With DFT (r2SCAN), we obtain for a dilute Ge solute in Hf2BN in Cmcm an E_sol(Ge_N) of 1.45 eV, a heat of solution of germanium on the nitrogen sublattice at the solubility limit of 3.27 eV and a relaxation volume of Ge on the N site of 17.1 Å^3.